{"formula": "Ga₃Bi", "sg": "P4mm, no. 99", "case": "substitutional germanium on the gallium site (Ge(Ga)) (next to 4 Bi and 4 Ga), site fraction 1/24", "xc": "PBEsol", "lattice constant a [Å]": 4.017, "lattice constant c [Å]": 5.430, "mean distance from the doped site to its 8 nearest neighbours [Å]": 2.943, "change in volume per atom [%]": 0.246}
{"formula": "Sc₂Al₃Ge₂", "sg": "C2/m, no. 12", "xc": "r2SCAN", "density of states within about 0.4 eV of the Fermi level [states/eV per atom]": 0.294, "shear modulus (Hill average) [GPa]": 65.88, "Young's modulus (Hill average) [GPa]": 160.1, "Poisson's ratio (Hill average)": 0.215, "longitudinal speed of sound in a polycrystal [km/s]": 6.529, "transverse speed of sound in a polycrystal [km/s]": 3.934}
{"formula": "Fr₂PdBr₆", "sg": "Fm3̄m, no. 225", "xc": "r2SCAN", "calculated band gap [eV]": 0.98}
{"formula": "BaAg₂Bi₂", "sg": "P1̄, no. 2", "case": "substitutional lead on the silver site (Pb(Ag)) (6-fold site), site fraction 1/12", "xc": "MGGAC", "density of states within about 0.4 eV of the Fermi level [states/eV per atom]": 0.308}
{"formula": "Zr₂Pd₉Ge", "sg": "P4/mmm, no. 123", "case": "substitutional scandium on the zirconium site (Sc(Zr)), site fraction 1/4", "xc": "PET-OMat-S (machine-learned potential)", "substitution energy [eV]": -0.29}
{"formula": "Hf2TiNi", "sg": "P4/mmm", "case": "Zr substituting for Hf, 1 in 16", "xc": "PET-OMAD-S (machine-learned potential)", "remark": "doubtful: the cells may differ in a second way, such as a distortion that only some of them made, so their differences needn't come from the stated change", "substitution energy [eV]": -0.29}
{"formula": "Mg₂CdZn₂Te₅", "sg": "I4̄m2, no. 119", "case": "(1 0 0) face, 6.7 Å slab", "xc": "TM", "remark": "doubtful: it includes the strain energy of another functional's geometry", "surface energy [J/m2]": 0.38}
{"formula": "IrAg₂CuAl₄", "sg": "P3m1, no. 156", "xc": "r2SCAN", "lattice constant a [Å]": 4.221, "lattice constant c [Å]": 8.139, "density [g/cm³]": 7.661, "mean distance to the nearest neighbour [Å]": 2.548, "shortest distance between two atoms [Å]": 2.437}
{"formula": "WMo₃Cu₂Al₁₀", "sg": "Cmmm, no. 65", "case": "neutral copper on the molybdenum site (Cu(Mo)) (next to 12 Al), 32-atom supercell", "xc": "HSE06", "density of states within about 0.4 eV of the Fermi level [states/eV per atom]": 0.154}
{"formula": "W₂CrS₄Se₂", "sg": "P3m1, no. 156", "case": "neutral vacant sulfur site (Va(S)) (site 3 of 4), 36-atom supercell", "xc": "r2SCAN", "remark": "doubtful: the cells may be in different spin or electronic states, so their differences needn't come from the stated change", "net spin moment of the cell [μB]": 8, "largest spin moment on one atom [μB]": 2.357}
{"formula": "BaRhZn2", "sg": "R3m", "case": "Co substituting for Rh, 1 in 8", "xc": "r2SCAN", "density of states within about 0.4 eV of the Fermi level [states/eV per atom]": 0.524}
{"formula": "In2AsPS4Se4", "sg": "C2", "xc": "PET-OMat-S+D3(BJ) (machine-learned potential)", "energy of mixing from InPS2Se2 and InAsS2Se2 in the C2 structure [meV/atom]": 1.026}